Simulation summary

At the r²SCAN level, rocksalt YN (remark: without LO-TO splitting) shows an ω_max(Γ) of 205 cm^-1.
At the vdW-DF2 level, BaAlPb [P-6m2] (remark: without LO-TO splitting) shows an ω_max(Γ) of 222 cm^-1.